Ru (P6₃/mmc, No. 194), cleavage through a sheet of interstitial H in the (0001) plane, 7.9 H per nm² or 1 per 2 primitive cells of the plane, neutral cell, cut between atomic planes 2.13 Å apart
functional: r²SCAN+rVV10 on r²SCAN geometries
remark: not checked against measurements
change in the rigid work of separation per H atom (from the pure crystal's): -1.01 eV
peak traction (in rigid separation, estimated at r2SCAN's peak opening): 36.2 GPa
relative change in the peak traction (from the pure crystal's, estimated at r2SCAN's peak opening): -13.9 %

reduction [WOF₅]⁻ + e⁻ → [WOF₅]²⁻ in water
functional: ωB97M-V/SMD//B3LYP-D4 with no outer waters and a literature proton hydration energy
remark: this method missed its lab check; the method's mean absolute error on like measurements is 0.49 V
standard reduction potential vs SHE: -0.21 V

Ge–Ge bond cleavage by water in the Ge cluster model Ge(GeH₃)(OH)₂-GeH₃ in the aqueous phase, no further explicit waters, etchant at 1 mol/L, direct path with no adduct
functional: B3LYP-D4/C-PCM
remark: this method missed its lab check; ωB97M-V's barriers for Ge and SiGe are far above those from measured etch rates
Gibbs energy rise at 25 °C (between the two points that set ωB97M-V's barrier): 176.4 kJ/mol

bilayer of boron phosphide on WSSe (Se-W-S from the bottom) midway between AbA Bc and AbA Ca stacking, sites lettered from the bottom, anions in capitals, strained to a common lattice
functional: HSE06-D3(BJ) on r²SCAN+rVV10 geometries
remark: not checked against measurements
electrostatic potential step (vacuum above minus below): -639.7 mV

reaction Mo((CH3)3CN)2(N(CH3)2)2* → Mo((CH3)3CN)(N(CH3)2)2* + (CH3)3CN* on Mo(321) precovered with 1.8 (CH3)3CN per nm², 1.67 nm² cell
functional: rev-vdW-DF2
remark: this method missed its lab check on clean surfaces' barriers; the clean surface's value is doubtful
energy of the transition state less that on the clean surface, both relative to the gas: 1.43 eV

hydroxylated α-Al₂O₃ (0001) with a bridging OH density of 15.3 nm⁻², reaction O-H* + ZrI4 → O-ZrI3* + HI (first ligand exchange), 1.37 nm² cell
functional: transition-state theory on HSE06-D3(BJ)//r²SCAN+rVV10
remark: r2SCAN+rVV10 missed its lab check on barriers; a higher saddle may lie on the way; a lower path may exist
log10 of the rate constant of crossing the barrier in s⁻¹ (from the adsorbed state, 100 °C): -9.6
log10 of the rate constant of crossing the barrier in s⁻¹ (from the adsorbed state, 200 °C): -4.8
log10 of the rate constant of crossing the barrier in s⁻¹ (from the adsorbed state, 300 °C): -1.6
log10 of the rate constant of crossing the barrier in s⁻¹ (from the adsorbed state, 400 °C): 0.6

hydroxylated monoclinic ZrO2(-111), with 4.5 bridging OH per nm², N atom (in C12H29N3Ta; bonded to C and Ta, and to Zr of the surface) of the adsorbed product of the step O-H* + Ta(NtBu)(NEt2)3 → O-Ta(NtBu)(NEt2)2* + HNEt2, coverage 0.75 per nm²
functional: r²SCAN ΔSCF on r²SCAN+rVV10 geometries
remark: its lab check passed, but had no case like this; the product may have lower forms
core-level N 1s binding energy (from the vacuum level of the adsorbate-free surface, calibrated to one measured line): 400.93 eV

zinc-blende GaP (F-43m), Ge migration by the interstitial mechanism, path: the lowest for long-range travel, charge +2
functional: PBEsol
remark: not checked against measurements
migration barrier: 1.32 eV

a free-standing (10-10) film of 6 cation layers cut from α (corundum, R-3c) Ga2O3, indexed on a 5.0 × 5.0 × 13.4 Å cell, bare
functional: r²SCAN on r²SCAN+rVV10 geometries
remark: not checked against measurements; it may have no barrier to the lower form; only metastable
surface energy (mean of both faces): 1.74 J/m²
energy relative to the bulk β (C2/m) phase: 635.7 meV per cation
magnitude of the difference between its faces' vacuum levels: 0.00 eV

surface reaction H₂O(ads) → OH(ads) + H(ads) on Rh(211) precovered with 1.7 ethylcyclopentadienyl groups per nm², 1.78 nm² cell
functional: harmonic transition-state theory on RPBE//rev-vdW-DF2
log10 of the forward rate constant in s⁻¹ (200 °C): 4.8
log10 of the forward rate constant in s⁻¹ (300 °C): 6.1
log10 of the forward rate constant in s⁻¹ (400 °C): 7.1
log10 of the backward rate constant in s⁻¹ (300 °C, per site at unit coverages): 2.8

amorphous In-Ga-O with In:Ga = 2:1, O atom (bonded to 2 In and 2 Ga; 3.31 Å from the defect) at an O vacancy (charge 0; the missing O was bonded to 1 In and 2 Ga; nearest metals In at 1.5 Å, Ga at 1.9 Å, In at 3.2 Å, Ga at 3.2 Å and Ga at 3.4 Å)
functional: r2SCAN
remark: such values missed their lab check; a learned potential made the glass; includes a lasting rearrangement of the glass
quadrupole coupling C_Q of ¹⁷O: -2.50 MHz
field-gradient asymmetry η: 0.87

gas-phase oxidative addition MoHCp(CO)2 + CH4 → MoH2(CH3)Cp(CO)2
functional: transition-state theory with Eckart tunneling on PW6B95-D3(BJ)//ωB97X-D3(BJ)
remark: the same calculation in ωB97M-V missed its lab check on rates; may be far slower at low pressure
log10 of the rate constant in cm³ molecule⁻¹ s⁻¹ (100 °C, high-pressure limit): -15.9
log10 of the rate constant in cm³ molecule⁻¹ s⁻¹ (200 °C, high-pressure limit): -15.4
log10 of the rate constant in cm³ molecule⁻¹ s⁻¹ (300 °C, high-pressure limit): -15.0
log10 of the rate constant in cm³ molecule⁻¹ s⁻¹ (400 °C, high-pressure limit): -14.6

monoclinic HfO₂, silicon at the hafnium position paired with tungsten at the hafnium position (Si_Hf–W_Hf), charge -1, spin 1/2, about C1 symmetry, nucleus: O with 2 Hf at 2.03 to 2.09 Å and 1 W at 2.09 Å, 2.09 Å from the atom with the most spin
functional: PBEsol on HSE06 geometries
remark: may be spin-contaminated
isotropic ¹⁷O hyperfine coupling a: 6.48 MHz
axial ¹⁷O hyperfine coupling b (A∥ = a + 2b): -5.07 MHz
quadrupole coupling eQVzz/h of ¹⁷O: -2.21 MHz
net spin on the atom (in its Voronoi cell): 0.084 electrons

Ir(110)/m-HfO₂(001) (P21/c)/Ir(110) capacitor under short-circuit boundary conditions, 8 cation planes thick, clamped to the polar phase's lattice, twofold axis a along the polar phase's long axis, fcc Ir strained to fit the film, abrupt single-domain model, at the narrower of its two interfaces
functional: r²SCAN+rVV10
remark: not checked against measurements
distance from the film's outermost cations to the electrode's first plane: 2.64 Å
buckling of the electrode's first plane: 0.37 Å
Bader charge of the nearer half of the electrode: -0.28 e/nm²
mean Bader charge of the film's outermost O: -1.17 e
greatest height of the film's O beyond its outermost cations: 1.07 Å

F_O defect in a-Ga-Zn-O (Ga/Zn = 1/2), at an O site originally bonded to Ga at 1.89 Å, Zn at 1.96 Å, Zn at 2.01 Å, Zn at 2.02 Å
functional: DD-PBE0
remark: a learned potential made the glass; not checked against measurements; one site in one model
Fermi level, counted upwards from the conduction band minimum, at which the ion takes two electrons and parts into a neutral O vacancy and a distant ion (charge +1): -0.15 eV

ZB GaAs, beryllium at the gallium position paired with tin at the gallium position (Be_Ga–Sn_Ga), charge 0, atom: Be with 4 As at 2.29 to 2.30 Å, part of the defect
functional: r²SCAN ΔSCF
remark: such values missed their lab check, which had only other elements; one k-point can split like atoms by about 0.3 eV
core-level Be 1s binding-energy shift (relative to Be on Ga's site at charge -1): 0.26 eV